non-crystalline In-Zn oxide of metal composition In:Zn = 1:2, O atom (bonded to 2 In and 2 Zn; 3.31 Å from the defect) at an O vacancy (charge 0; the missing O was bonded to 2 In and 1 Zn; nearest metals In at 1.6 Å, Zn at 1.6 Å, In at 2.1 Å, Zn at 2.9 Å and Zn at 3.2 Å) / r²SCAN (remark: such values missed their lab check; a learned potential made the glass; the sign means little, as η is near 1) / C_Q(¹⁷O): -2.48 MHz / electric-field-gradient (EFG) asymmetry η: 1
amorphous In-Ga-Zn oxide (In:Ga:Zn = 2:3:1), O atom (bonded to 2 In and 1 Ga; 2.79 Å from the defect) at an O vacancy with one H 2.6 Å away (charge -1; as H on metal; the missing O was bonded to 3 In; the metals nearest to the vacant site are In at 1.5 Å, In at 2.0 Å, In at 2.3 Å, Ga at 3.1 Å and Zn at 3.2 Å) / r²SCAN (remark: such values missed their lab check; a learned potential made the glass; metals trap two of the electrons, and in HSE06 such forms are almost never as stable as charge +1) / C_Q(¹⁷O): 4.40 MHz / electric-field-gradient (EFG) asymmetry η: 0.77
atomic B on the Si-terminated MnP-type RhSi(011) surface, axis convention b < a < c, θ(B) = 1.3 nm⁻², most favourable site / rev-vdW-DF2 / vibrational wavenumber of B in the frozen host (lowest of its three modes): 244 cm^-1 / B vib. freq. (fixed host, 2nd highest of 3 modes): 413 cm^-1 / frequency ν of the stiffest of the three localized B modes with the host held fixed: 543 cm^-1
rhodium aluminide in Pm-3m, no. 221, neutral rhodium vacancy (V<sub>Rh</sub>) / optB86b-vdW on r2SCAN geometries (remark: not checked against measurements) / formation energy relative to bulk Rh: 1.85 eV
reaction AlH<sub>2</sub>(acac)* → AlH(acac)* + H* on Co(0001), acac: acetylacetonate / harmonic transition-state theory on r2SCAN+rVV10//rev-vdW-DF2 (remark: the same calculation in rev-vdW-DF2 missed its lab check on barriers) / log₁₀(k_−1/s⁻¹), reverse step, per site with θ = 1 for each reacting adsorbate, T = 300 °C: 2.5 / reactive sticking coefficient at 300 °C (log10): 0.0
gas-phase abstraction Ru(acac)3 + CH3 → Ru(CH3C(O)CHC(CH2)O)(acac)2 + CH4, acac: acetylacetonate / PW6B95-D3(BJ)//ωB97X-D3(BJ) (remark: the same calculation in ωB97M-V missed its lab check on activation energies) / 298 K activation enthalpy for the triplet channel measured from the separated-reactant asymptote: 24.1 kJ mol⁻¹
bare Si(111), with adatoms and rest atoms (2×2), surface Si atom (bonded to 3 Si, and to C of the adsorbate; 1.1 Å below the adsorbate-free surface's top heavy atom) beside intact adsorbed acetic acid, θ = 0.65 nm⁻² / PBEsol ΔSCF on r2SCAN+rVV10 geometries (remark: the real surface's full reconstruction is left out; at best metastable, as a reacted form is lower; a bond of the surface opens) / E<sub>B</sub>(Si 2p3/2) (adsorbate-free surface E<sub>vac</sub> = 0, calibrated to one experimental line): 104.41 eV / Si 2p3/2 binding energy shift relative to the substrate peak: 0.18 eV
fluorinated wurtzite-phase ZnO(10-10) carrying 11.9 F/nm², O atom (bonded to H and C; donating an H bond to O) of intact adsorbed hexafluoroacetylacetone (enol), θ = 0.75 nm⁻² / HSE06 ΔSCF on r2SCAN+rVV10 geometries (remark: not checked against measurements; the surface is metastable, as it has a lower form; at best metastable, as a reacted form is lower; a bond of the surface opens; less sure, as electrons probably drifted into a level that the hole pulls down) / O 1s XPS binding-energy shift w.r.t. O bonded to H and C in gas-phase 1,1,1,5,5,5-hexafluoro-2,4-pentanedione (Hhfac): 0.64 eV
alpha-quartz GeO2 in P3121, F on O's site next to Y on Ge's site, charge +1, spin 1/2, about C1 symmetry, nucleus: Y with 5 O at 2.00 to 2.76 Å and 1 F at 2.19 Å, part of the defect, 2.63 Å from the atom with the most spin / r2SCAN on HSE06 geometries (remark: the isotropic part lacks core polarization) / isotropic part of the ⁸⁹Y hyperfine tensor: 3.34 MHz / A<sub>dip</sub>(⁸⁹Y) (A∥ = A<sub>iso</sub> + 2A_dip): 0.10 MHz
O vacancy with added F near the amorphous La<sub>2</sub>O<sub>3</sub>/amorphous SiO<sub>2</sub> interface, at a depth of 0.5 Å in amorphous La<sub>2</sub>O<sub>3</sub> from interface 1 / HISS (remark: one site in one model; not checked against measurements) / binding energy of F relative to a free F atom (positive if bound), charge state +1 before and after binding: 6.96 eV / detachment energy of fluorine as a free atom when the Fermi level lies at midgap of amorphous La<sub>2</sub>O<sub>3</sub>: 6.92 eV
diplatinum silicide in I4/mmm, no. 139, unsupported (112) film with a thickness of 0.81 nm, made, 4-layer slab at 300 K, current in the [11-1] direction / PBEsol on rescaled r2SCAN geometries (remark: not checked against measurements) / ballistic-limit G/W (chemical potential shift Δμ = -0.2 eV): 8.37 G₀/nm / ballistic-limit G/W (chemical potential shift Δμ = -0.1 eV): 8.91 G₀/nm / ballistic-limit G/W (chemical potential shift Δμ = +0.1 eV): 8.84 G₀/nm / ballistic-limit G/W (chemical potential shift Δμ = +0.2 eV): 9.09 G₀/nm
amorphous Al2O3 with 7.2 F per nm², F atom (bonded to Al of the surface) of reacted CF2 (split into CF (on Al and O) and F (on Al)), coverage 0.90 per nm² / HSE06 ΔSCF on r2SCAN+rVV10 geometries (remark: not checked against measurements; one small patch, and a learned potential made the glass; the surface is metastable, as it has a lower form; other products may be lower) / F 1s binding energy minus that of F bonded to C in gaseous CF<sub>2</sub>: -3.95 eV
gaseous MoHF5, name: pentafluorohydridomolybdenum / binary-encounter-Bethe (BEB) theory on G0W0 levels//ωB97X-D3(BJ) (remark: not checked against measurements) / 15 eV total electron ionisation (EI) cross-section: 0.0971 Å² / 20 eV total electron ionisation (EI) cross-section: 1.47 Å² / 30 eV total electron ionisation (EI) cross-section: 4.66 Å² / 50 eV total electron ionisation (EI) cross-section: 8.05 Å² / 70 eV total electron ionisation (EI) cross-section: 9.56 Å² / 100 eV total electron ionisation (EI) cross-section: 10.3 Å²
CH3C(CH)O adsorbed on Al/Cu-terminated η2-CuAl(001) (axes b < c < a) / RPBE//rev-vdW-DF2 (remark: the same calculation in rev-vdW-DF2 missed its lab check) / formation energy taking CH<sub>4</sub>(g), H<sub>2</sub>O(g) and H<sub>2</sub>(g) as reference states: 2.69 eV
ZrO<sub>2</sub> (monoclinic, (010) orientation) between TiN(001) electrode layers, Ti atom (bonded to 5 N at 2.02 to 2.19 Å and 1 Cl at 2.54 Å; bonded to the added Cl; in the electrode's outer plane) at Cl on O's site (2.3 Å into the monoclinic ZrO2(010) from the electrode's outer plane) in a stack / r²SCAN (remark: one small model of the interface; the stack has a lower, rebuilt form; includes a wider rearrangement of the stack; the stack's own moments are left out) / ground-state Bader charge of Ti: 1.78 e
amorphous InGaZnO4 with 6.9 OH per nm², reaction O-InEt2* + H2O → O-InEt(OH)* + C2H6 (co-reactant's ligand exchange; following O-H* + InEt3 → O-InEt2* + C2H6; the grafted In is bonded to two O of the surface), 1.16 nm² cell / transition-state theory on RPBE//r2SCAN+rVV10 (remark: r2SCAN+rVV10 missed its lab check on barriers; one patch of a glass that a learned potential made; other bonds change too; the barrier may be largely the molecule's release from another site) / log10 reaction rate (s⁻¹ per free site, from the gas, 1 Torr, 100 °C): -13.0 / log10 reaction rate (s⁻¹ per free site, from the gas, 1 Torr, 200 °C): -9.9 / log10 reaction rate (s⁻¹ per free site, from the gas, 1 Torr, 300 °C): -7.8 / log10 reaction rate (s⁻¹ per free site, from the gas, 1 Torr, 400 °C): -6.3 / common logarithm of the rate coefficient in s⁻¹ for reaction from the adsorbed state at T = 100 °C: -5.6 / common logarithm of the rate coefficient in s⁻¹ for reaction from the adsorbed state at T = 200 °C: -1.8
amorphous In2O3, In atom (bonded to 6 O at 2.13 to 2.27 Å), defect-free, quenched sample 5 / r²SCAN (remark: such values missed their lab check, which had only other elements; a learned potential made the glass) / nuclear quadrupole interaction constant C_Q(¹¹⁵In): 151 MHz / electric-field-gradient (EFG) asymmetry η: 0.80
HfSiO<sub>4</sub> (amorphous), reaction Hf-O + H2S → Hf-SH + H-O of one molecule with one Hf-O bond, one bond selected for low E<sub>TS</sub>, r = 2.09 Å, CN(attacked Hf) = 6 O, CN(leaving O) = 3 Hf, θ(Hf–O–Hf) = 97° and 151° relative to the bond / r2SCAN on r2SCAN+rVV10 geometries (remark: not checked against measurements; a learned potential made the glass; the search is unsure in glasses with a metal) / E(pre-reaction complex) − E(empty glass) − E(free molecule): -0.66 eV
wurtzite ZnO with Cd on 8.33% of the cation sites, (0001) film at +1% biaxial strain, one quasi-random Zn44Cd4O48 cell / GGA-PBEsol (remark: not checked against measurements; the gap is narrow, which makes responses unsure) / ε<sub>⊥</sub>(0) relative to c at fixed strain: 10.77 / static dielectric constant parallel to c at constant strain, ε<sub>∥</sub>^S: 11.63
molybdenum mononitride in Pnma, no. 62, nitrogen-site platinum (Pt<sub>N</sub>), rich limits from the elemental reference phases or the onset of spontaneous vacancy formation, neglecting secondary compound phases / optB86b-vdW on r2SCAN geometries (remark: not checked against measurements; the perfect host can distort, which makes this less sure) / solution energy of Pt under Mo-rich conditions, relative to bulk Pt: 4.74 eV / solution energy of Pt under N-rich conditions, relative to bulk Pt: 5.82 eV
hydroxylated anatase TiO<sub>2</sub>(001) surface (4.7 terminal OH/nm²), N atom (bonded to H and 2 C, and to Ti of the surface) of intact adsorbed HNMe2, θ = 0.78 nm⁻² / r2SCAN ΔSCF on r2SCAN+rVV10 geometries (remark: not checked against measurements; the real surface's full reconstruction is left out; at best metastable, as a reacted form is lower) / N 1s core-electron binding-energy shift relative to N with H and 2 C neighbours in gas-phase HNMe2: 0.59 eV / initial-state part of the N 1s shift (relative to N bonded to H and 2 C in gaseous HNMe2): 2.49 eV / final-state (screening) part of the N 1s shift (relative to N bonded to H and 2 C in gaseous HNMe2): -1.90 eV
hydroxyl-covered β-Ga<sub>2</sub>O<sub>3</sub>(010) surface bearing 5.8 terminal and 5.8 bridging OH groups nm⁻², reaction O-InEt2* + H2O → O-InEt(OH)* + C2H6 (co-reactant's ligand exchange; following O-H* + InEt3 → O-InEt2* + C2H6; the grafted In is bonded to one O and two OH of the surface), 1.37 nm² surface cell / rev-vdW-DF2//r2SCAN+rVV10 (remark: r2SCAN+rVV10 missed its lab check on barriers; a higher saddle may lie on the way; a lower path may exist; the saddle covers only a later part of the step) / activation barrier from the adsorbed state: 1.00 eV / ΔE<sub>TS</sub> with reactants at infinite separation as reference: 0.26 eV
gas-phase ion-pair formation e⁻ + Te(NH2)(OtBu) → Te(OtBu)⁺ + NH2⁻ + e⁻ / r2SCAN-D4//ωB97X-D3(BJ) (remark: not checked against measurements) / thermodynamic energy threshold E<sub>thr</sub> at 0 K: 9.51 eV
reaction IrCp(CO)2* → IrCp(CO)* + CO* on Ir(211) precovered with 7.7 CO per nm², surface cell area 1.82 nm² / harmonic transition-state theory on rev-vdW-DF2 (remark: this method missed its lab check on clean surfaces' barriers; an adsorbate's ring lies on the surface, and has nearly left its metal; an adsorbed state may be short-lived; may be too fast, as any rise to the separated fragments isn't counted) / log10 of the forward rate constant in s⁻¹ at 200 °C: 12.0 / log10 of the forward rate constant in s⁻¹ at 300 °C: 12.1 / log10 of the forward rate constant in s⁻¹ at 400 °C: 12.2
GaN(0001), with OH on three in four of the top Ga atoms and H2O on the rest, Cl atom (in Cl5Si2; bonded to Si; one of 5 alike) of the adsorbed product of the step O-H* + Si2Cl6 → O-Si(SiCl3)Cl2* + HCl (SiCl3 = trichlorosilyl), coverage 0.95 per nm² / HSE06 ΔSCF on r2SCAN+rVV10 geometries (remark: not checked against measurements; the slab has an unscreened polarization field; the surface is metastable, as it has a lower form; the product may have lower forms) / Cl 2p3/2 binding energy minus that of Cl bonded to Si in gaseous Si<sub>2</sub>Cl<sub>6</sub>: -1.73 eV
niobium disilicide in P6<sub>2</sub>22, no. 180, vacancy-mediated migration of aluminum, occupying the Si lattice site, associated with a missing Si atom / PBEsol on r2SCAN geometries (remark: not checked against measurements) / solute–vacancy binding enthalpy at 0 K (positive when the pair is bound): 0.01 eV
titanium digermanide in Fddd, no. 70, (001) surface, C54 structure, axes b < a < c, 17.5 Å slab, relaxed in the 1×1 cell, cut between atomic planes 2.19 Å apart, with Ti and Ge outermost on both sides, for the outermost Ge atom / r²SCAN (remark: the slab may have begun to change phase, so it may depend on the thickness) / out-of-plane displacement Δz from the bulk site (positive outward): 0.13 angstrom / magnitude of the lateral shift from the unrelaxed bulk position: 0.11 angstrom / q<sub>Bader</sub>: -0.57 e / minimum Ge-Ge distance: 2.71 angstrom
Mg at the (20-21)[1-210] symmetric tilt grain boundary in hcp Ru, one solute atom per 0.72 nm² / GGA-PBEsol (remark: only its sign in r2SCAN was checked against measurements) / Rice-Wang strengthening energy per solute atom (positive = strengthening, negative = embrittling), solute left at its as-cleaved site: -1.08 eV
β-Si<sub>3</sub>N<sub>4</sub>(0001) functionalized with 6.0 NH<sub>2</sub> and 6.0 NH per square nanometer, reaction N-H* + Ti(OMe)4 → N-Ti(OMe)3* + MeOH (first ligand exchange), 1.50 nm² supercell / r2SCAN+rVV10 / vacuum-referenced highest occupied level of the reacted slab once any volatile product has desorbed: -4.30 eV / slab LUMO energy relative to vacuum after the reaction step (any gaseous product removed): -1.68 eV / Δμ<sub>⊥</sub> per cell after the step vs. the surface before it (positive outward, any gas product removed): -0.04 e Å
3C-silicon carbide, silicon-site boron neighboring carbon-site boron (B<sub>Si</sub>–B<sub>C</sub>), 3C polytype, charge -1, C3v symmetry, atom: the defect's B nearest to C, with 3 C and 1 B as neighbours / r²SCAN / Einstein wavenumber ν̃_E in the stiffest direction with the remaining atoms held fixed: 642 cm^-1 / second-highest vibrational wavenumber from the single-atom partial Hessian (all other atoms frozen): 641 cm^-1 / single-atom vibrational frequency in the softest direction with all other atoms frozen: 558 cm^-1
gaseous Ni(CH3O)2 / ωB97M-V//ωB97X-D3(BJ) / spin multiplicity M of the ground electronic state: 3
m-hafnium oxide, hafnium-site tungsten neighboring hafnium-site lutetium (W<sub>Hf</sub>–Lu<sub>Hf</sub>), charge -1, spin 1, about C1 symmetry, nucleus: W with 7 O at 1.99 to 2.19 Å, part of the defect and with the most spin / HSE (remark: transition-metal guests' couplings missed their lab check; the orbital term is left out, and may be large; the isotropic part lacks core polarization; in a test radical the isotropic part was over 25% off the all-electron value) / ¹⁸³W anisotropic HFCC (A∥ − A<sub>iso</sub>)/2: 10.0 MHz